DFT results

- Bi at the Σ5 symmetric tilt grain boundary on the (210) plane with [001] tilt axis in fcc Al, 0.89 nm² per solute atom: r²SCAN (remark: not checked against measurements) surface binding energy of the solute relative to a substitutional site in bulk Al, negative for binding, at the most stable site on either fracture surface -2.73 eV